With r2SCAN, we obtain for (100) cleavage through a layer of substitutional W on Mo sites in cubic Mo in No. 229 (Γ_W = 2.52 nm⁻² (1 per 4 primitive 2D cells), cell charge q = 0, cleaved between atomic planes spaced by 1.58 Å) (remark: this method missed its lab check; r2SCAN probably overstates the clean faces' magnetism) a change in relaxed work of separation per W atom (bulk-to-surface segregation energy, negative if embrittling) of 0.45 eV and a relative change in relaxed work of separation with respect to the pure crystal of 2.7 %.